First-principles data

the gas-phase ligand exchange SiBr4 + Ga(CH3)3 → SiBr3CH3 + Ga(CH3)2Br was studied in ωB97X-D3(BJ), where its length of the first reactant's silicon–bromine bond undergoing reaction equals 2.18 angstrom, its Mayer's bond order for the reacting silicon-bromine bond in the first-listed reactant equals 1.26, its atomic charge of Si in the first reactant from Hirshfeld population analysis equals 0.25 e, its Ga–C interatomic distance for the bond undergoing reaction in the second reactant equals 1.97 angstrom, its Mayer bond index for the Ga-C bond that reacts in the second reactant equals 1.03 and its Hirshfeld charge of the gallium atom in the second reactant equals 0.52 e.